* cubic Laves phase Ir2Gd: HSEsol spin moment of Gd 7.13 μB
* zircon-type gadolinium orthovanadate: B3LYP spin moment of Gd 6.89 μB